First-principles data

formula; space group; system; functional; remark; result
polar orthorhombic HfO2; Pca2_1, no. 29; silicon-on-hafnium substitution complexed with a magnesium-on-hafnium substitution, charge -1, spin 1/2, about C1 symmetry, nucleus: O with 1 Mg at 2.03 Å and 2 Hf at 2.04 to 2.11 Å, 2.98 Å from the atom with the most spin; DD-PBE0 on HSE06 geometries; "this charge is never the stable one; the electron may be partly the host's own"; "isotropic ¹⁷O hyperfine coupling a -4.51 MHz; axial ¹⁷O hyperfine coupling b (A∥ = a + 2b) -3.47 MHz; quadrupole coupling eQVzz/h of ¹⁷O 1.39 MHz; net spin on the atom (in its Voronoi cell) 0.019 electrons"
Ga2O3 in the amorphous phase; -; "Ga atom (bonded to 4 O; 2.60 Å from the defect) at interstitial H (charge -1; as H on metal; nearest metals Ga at 1.5 Å, Ga at 2.6 Å, Ga at 3.4 Å, Ga at 3.4 Å and Ga at 3.5 Å)"; LAK on r²SCAN geometries; "such values missed their lab check; a learned potential made the glass; usually not the lowest form at this charge"; quadrupole coupling C_Q of ⁷¹Ga -19.9 MHz
hexagonal SiC; P6_3mc, no. 186; O interstitial at the Si-core 90° basal Shockley partial dislocation, 4H polytype, Burgers vector 1/3⟨1-100⟩, line along ⟨11-20⟩, glide plane (0001), core structure: glide set, with the double-period reconstruction, one defect per 12.3 Å of line; HSE06 on r²SCAN geometries; not checked against measurements; "most stable charge state (at the core, Fermi level at mid-gap) 0.00 e; most stable charge state (in the bulk, Fermi level at mid-gap) 0.00 e; transition level above the bulk valence band (+2/0, at the core) 0.99 eV; transition level above the bulk valence band (0/-2, in the bulk) 2.50 eV"
SiH2I2* dissociation into SiH2I* and I* on Si-terminated NbSi2(10-12) with 16.9 preadsorbed Nb atoms per nm²; -; 1.53 nm² surface supercell; r²SCAN+rVV10//rev-vdW-DF2; "the same calculation in rev-vdW-DF2 missed its lab check on clean surfaces' barriers; the layer has a lower arrangement that the search missed; the surface itself rearranges; the layer rearranges into a lower form than its reference; the layer is metastable; no saddle, as the path falls straight to the products; a reactant or product has no intact minimum; further bonds break past the saddle"; energy of the proposed path's top relative to the gas-phase reactant -1.31 eV
HfZrO4; P-1; Ag on Zr's site, an ordered alloy; HSE06; "less sure for a partly filled d or f shell; the host's gap may be too narrow"; "transition level above valence band (+1/-1) 1.33 eV; transition level below conduction band (+1/-1) 4.12 eV; transition level above valence band (-1/-2) 2.08 eV; transition level below conduction band (-1/-2) 3.36 eV; transition level above valence band (-2/-3) 2.98 eV; transition level below conduction band (-2/-3) 2.47 eV"
Langmuir–Hinshelwood step MoOCl3* + H* → MoOCl2* + HCl* on the (110) surface of Mo precovered with 10.7 H per nm²; -; 1.12 nm² surface supercell; r²SCAN+rVV10//rev-vdW-DF2; "the same calculation in rev-vdW-DF2 missed its lab check on clean surfaces' barriers; it may split as it lands; the barrier may be too high, as the path starts above the reactants' lowest state; the path's real top is probably higher; only an estimate, as no saddle converged"; activation barrier from the separately adsorbed reactants 2.62 eV
hydrogen-passivated Si(100)-2×1 surface with a single H on every dimer atom; -; "C atom (in C2HCoO2; bonded to O and Co; one of 2 alike) of the adsorbed product of the step Si-H* + CoCp(CO)2 → Si-Co(CO)2* + CpH, coverage 0.85 × 10¹⁴ cm⁻²"; r²SCAN ΔSCF on r²SCAN+rVV10 geometries; "not checked against measurements; the product may have lower forms; less sure, as electrons probably drifted into a level that the hole pulls down"; "core-level C 1s binding-energy shift (relative to C bonded to O and Co in gaseous CoCp(CO)2) -1.96 eV; final-state (screening) part of the C 1s shift (relative to C bonded to O and Co in gaseous CoCp(CO)2) -1.92 eV"
hydroxylated α-cristobalite SiO2(101) (single silanols, 4.9 OH/nm²); -; "Pd atom (in a molecule with no bond to the surface; bonded to 4 O) of intact adsorbed Pd(acac)2, coverage 0.61 × 10¹⁴ cm⁻²"; HSE06 ΔSCF on r²SCAN+rVV10 geometries; "not checked against measurements; less sure for a transition metal in a compound"; core-level Pd 3d5/2 binding-energy shift (relative to Pd bonded to 4 O in gaseous Pd(acac)2) 0.73 eV
zinc-blende SiGe; -; cadmium-on-silicon substitution, ordered alloy, charge state 0, S = 1, approximate C3v symmetry; DD-PBE0 on HSE06 geometries; "the ground state is unsure; probably depends on the cell's size"; "net spin on all the Cd atoms 0.17 electrons; net spin on all the Ge atoms 1.18 electrons; net spin on all the Si atoms 0.65 electrons"
amorphous mixed oxide of indium, gallium and zinc in the atomic proportions 4:2:3; -; "O atom (bonded to 1 In, 2 Ga and 1 Zn; 3.40 Å from the defect) at an O vacancy holding one H (charge -1; as H on metal; the missing O was bonded to 2 In and 1 Ga; nearest metals In at 1.8 Å, In at 1.8 Å, Ga at 2.1 Å, In at 3.1 Å and Ga at 3.2 Å)"; r2SCAN; "not checked against measurements; a learned potential made the glass; it may ionize in a larger cell; metals trap two of the electrons, and in HSE06 such forms are almost never as stable as charge +1; without the cell's charged background, about 0.2 eV higher per unit of positive charge; with the core hole its sign may differ"; "initial-state O 1s binding-energy shift (relative to its element's mean in the defect-free film) 0.05 eV; initial-state O 1s binding-energy shift (relative to the same atom without the defect) -0.11 eV"
solid InF3; R-3c; etch reaction InF3(s) + CH3SH(g) → InF2(SCH3)(g) + HF(g); rev-vdW-DF2//r²SCAN+rVV10; only r2SCAN+rVV10 has a lab check's verdict; overall reaction energy per atom removed 2.40 eV
SiH3 on Si-terminated CoSi2(111) pre-covered with 2.7 Cp nm⁻²; -; 1.49 nm² surface supercell; r²SCAN+rVV10//rev-vdW-DF2; "the same calculation in rev-vdW-DF2 missed its lab check on clean surfaces; the search may have missed a lower arrangement of the layer"; formation energy (against SiH4(g) and H2(g)) -0.51 eV